Computed values

When Al5Re3 (No. 65) is calculated with SevenNet-0 (machine-learned potential) (remark: doubtful: it relaxed to a cell whose proportions differ from the given one's by over 8%), the energy of formation is -0.3 eV per atom.
When V4Cd5O12 (C2/c) is calculated with DFT-HSE06 (remark: doubtful: it includes the strain energy of another functional's geometry), the energy of formation is -1.9 eV per atom.
We ran DFT-PBEsol on Zn4BeS3Se2 (No. 119) and found that its energy of formation is -0.8 eV per atom.
When YSbS (No. 129) is calculated with rev-vdW-DF2, the energy of formation is -1.5 eV per atom.
When Mo2NiCuAl4 (Amm2) is calculated with DFT-HSE06, the energy of formation is -0.2 eV per atom.
When Hf4N5 (No. 12) is calculated with DFT-PBEsol, the energy of formation is -1.8 eV per atom.
We ran vdW-DF-cx on Mo3CrC2N2 (No. 187) (remark: doubtful: it includes the strain energy of another functional's geometry) and found that its energy of formation is -0.5 eV per atom.
We ran rev-vdW-DF2 on zirconium diiodide (ZrI2) (No. 148) and found that its energy of formation is -1.1 eV per atom. Measurements on ZrI2 (phase not stated) find a formation enthalpy of -62 kcal/mol, or -0.896 eV/atom (298 K).
When In2Ni5 (No. 66) is calculated with WC (remark: doubtful: it includes the strain energy of another functional's geometry), the energy of formation is -0.1 eV per atom.
We ran BEEF-vdW on Fe2NiSn3 (Cmmm) and found that its energy of formation is 0.0 eV per atom.
When silver bismuth telluride (AgBiTe2) (No. 166) (initial structure: R-3m) is calculated with r²SCAN+rVV10, the energy of formation is -0.2 eV per atom.
We ran DFT (LDA) on W2Cr3 (No. 12) (remark: doubtful: it includes the strain energy of another functional's geometry) and found that its energy of formation is 0.1 eV per atom.